Calculated properties

r²SCAN gives Sc3CuZn2N (space group Imma) a K0 of 114 GPa.
r2SCAN+rVV10 predicts that Mg7Hg8TcSe8S8 (space group R3m) has a largest local moment of 3.29 μ_B, a magnetization of 0.00 T and an E(lowest non-FM order) − E(FM) of -10 meV per magnetic atom.